Simulation summary

crystal, space group, case, theory, WF [eV]
Nb₂WMo₈(001) surface, C2/m, 13.6 Å film, r²SCAN, 3.64
Ag₂AlTe₃(010) surface, Cc, 6.6 Å film, LDA, 5.64
AgCu4, P4/mmm, "(101) surface, 10.6 Å film", LDA, 4.80
CaRh₂GaGe(100) surface, I4mm, 4.2 Å film, GGA-PBEsol, 4.15